DFT results

compound & space group & system & functional & result \\
\hline
Zr2Se & P6_3/mmc & - & r2SCAN+SOC & density of states within about 0.2 eV of the Fermi energy 0.515 states/eV per atom \\
CoMnS3 & P21/m & (100) surface, 11.3 Å film & DFT (r2SCAN) & density of states within about 0.2 eV of the Fermi energy 0.260 states/eV per atom; spin polarization P close to the Fermi level 99.57 %; largest local spin magnetic moment μ_spin 3.745 Bohr magnetons \\
ScZr2Zn6(10-10) & P6/mmm & film thickness 19.2 Å & PET-MAD-S 1.6 (machine-learned potential) & surface energy γ 1.77 J m⁻² \\
Nb6Mn5Ru & Immm & (001) surface, 19.4 Å film & HISS & WF 4.57 eV \\
Au6Ag2Zn3 & C2/m & (100) surface, 4.6 Å film & r2SCAN+SOC & WF 4.72 eV \\
Mg3CdSe4 & P-43m & - & DD-r2SCANH & calculated largest energy gap near the Fermi level 3.769 eV; calculated E_LUMO − E_HOMO 3.769 eV \\
SrCuIn3 & I4mm & - & MACE-MPA-0 (machine-learned potential) & average volume per atom 25.6 Å³ per atom \\
Cd2Zn2S3Se & Cm & - & DFT (r2SCAN) & average volume per atom 23.2 Å³ per atom \\
MgAlB4 & P6/mmm & - & DFT (r2SCAN) & density of states within about 0.2 eV of the Fermi energy 0.104 states/eV per atom \\
Zr3Ta2C5 & - & (100) film, roughly 14 Å in thickness, a {211} face of the cubic parent, outermost tantalum substituted with chromium & hybrid DFT (HSE06) & net magnetization 0.16 Bohr magnetons per atom \\
HfV2O6 & C2/m & (110) surface, 6.5 Å film & DFT (r2SCAN) & net magnetization 0.22 Bohr magnetons per atom \\
NbMo2Al8 & C2/m & (100) surface, 9.1 Å film & HSE12s & density of states within about 0.2 eV of the Fermi energy 0.372 states/eV per atom \\